Computed values

Formula & System & Theory & Remark & Result \\
\hline
the reaction SiCl2N(CH3)2* → N(CH3)2* + SiCl2* on Si-terminated tetragonal WSi2(112) & - & RPBE//rev-vdW-DF2 & - & activation barrier from the adsorbed reactant 0.15 eV \\
oxygen interstitial defect in amorphous In-Ga-Zn oxide of metal composition In:Ga:Zn = 2:1:3 & at a site where it rests at charge 0 as a peroxide ion, with O bonded to Zn at 1.95 Å, Zn at 2.13 Å, In at 2.24 Å, and O bonded to Zn at 2.02 Å, Ga at 2.16 Å, Zn at 2.47 Å & HISS & a learned potential made the glass; not checked against measurements, and a related check on crystals missed; a single hole may be bound too weakly; one site in one model; includes a lasting rearrangement of the glass; a lower form of another sort isn't counted & effective correlation energy U -1.52 eV \\